1L molybdenum diselenide in contact with purple plague (111); r2SCAN+rVV10 with HSE06 band edges (remark: this method failed a lab check: a barrier's change between two contacts, against spectra); n-type Schottky barrier height: 0.653 eV; p-type Schottky barrier height: 1.15 eV
rubidium hexachloroplatinate (100) [Fm$\bar{3}$m]/rubidium calcium fluoride (100) [Pm$\bar{3}$m] interface; r2SCAN+rVV10 with HSE06 band edges; VBO (Rb$_{2}$PtCl$_{6}$ − RbCaF$_{3}$): 1.84 eV; CBO (Rb$_{2}$PtCl$_{6}$ − RbCaF$_{3}$): -3.86 eV
diplatinum silicide (112) [I4/mmm]/SrZn$_{2}$As$_{2}$ (10$\bar{1}$1) [P$\bar{3}$m1] junction; r2SCAN+rVV10; smallest cross-interface atomic separation: 2.54 angstrom; interface dipole: 1.76 eV
cobalt (0001) [P6$_{3}$/mmc]/AgYTe$_{2}$ (101) [P$\bar{4}$2$_{1}$m] contact; r2SCAN+rVV10 with HSE06 band edges (remark: this method failed a lab check: a barrier's change between two metals on one substrate); n-type Schottky barrier height: 0.850 eV; p-type Schottky barrier height: 0.587 eV